DFT results

MACE-MPA-0 (machine-learned potential) run on MgZr₃P in No. 221 finished: bulk modulus = 87 GPa